Compound & Space group & Case & Functional & Remark & Result \\
\hline
Au on W's site in amorphous WN & - & mean over sites & RPBE on r2SCAN geometries & not checked against measurements; a learned potential made the glass; some hops differ from the host atom's; only 1 site gave a value; sites were chosen for an easy hop of the host's atom & relative activation energy for vacancy hopping vs W (barrier difference less binding) -0.98 eV \\
gas-phase formation of GeH$_3$Cl and H$_2$ from GeH$_4$ and HCl by protonolysis & - & - & transition-state theory with Eckart tunneling on ωB97M-V//ωB97X-D3(BJ) & this method missed its lab check on rates & log10 k at 100 °C (high-pressure limit, k in cm³ molecule⁻¹ s⁻¹) -35.6; log10 k at 200 °C (high-pressure limit, k in cm³ molecule⁻¹ s⁻¹) -30.5; log10 k at 300 °C (high-pressure limit, k in cm³ molecule⁻¹ s⁻¹) -27.2; log10 k at 400 °C (high-pressure limit, k in cm³ molecule⁻¹ s⁻¹) -24.8 \\
PhSH adsorbed on bare monoclinic WO3(001) & - & molecular adsorption, coverage 0.92 nm⁻² & r2SCAN+rVV10 & not checked against measurements & adsorption energy (negative if bound) -1.08 eV \\
Al & No. 225 & substitutional Cu-Cu pair on Al sites, 108-site cell, d$_{pair}$ = 4.01 Å, site-to-site distance 3.99 Å, 4 host neighbors in common & RPBE on rescaled r2SCAN geometries & the same calculation in r2SCAN missed its lab check on indium's pairs in Cu and Ag; takes r2SCAN's k-mesh correction, which is too large for this functional; may not be converged with the k-mesh & E$_b$ (positive if bound) 0.030 eV \\